Calculated properties

At the TASK level, extra Ga atom at an interstitial site near the amorphous Al2O3/amorphous InGa3Zn2O8 interface (1.8 Å from interface 1 on the a-InGa3Zn2O8 side, q = +3: 4 O neighbours, q = +1: 3 O + 1 Zn neighbours) (remark: one site in one model; the glass itself may hold the carrier; includes a wider rearrangement of the stack; not converged with the cell's size; an unsure charge correction; its depth differs with its charge; the same calculation in HSE06 missed its lab check) shows a (+3/+1) charge transition level above the VBM of amorphous InGa3Zn2O8 of 1.97 eV.